[ωB97X-D3(BJ)] gaseous ZrF2Cl, name: chlorodifluorozirconium: Hirshfeld charge of the zirconium atom = 0.77 e, Hirshfeld atomic charge of each F = -0.28 e, Hirshfeld charge of the chlorine atom = -0.22 e, integrated spin density on the Zr atom (Hirshfeld partitioning) = 0.97, Hirshfeld atomic spin population of each F = 0.01, integrated spin density on the Cl atom (Hirshfeld partitioning) = 0.01
[ωB97X-D3(BJ)] gaseous Zr(SH)⁻, singlet, rearranged, anion of: (sulfanyl)zirconium: Hirshfeld charge of the zirconium atom = -0.14 e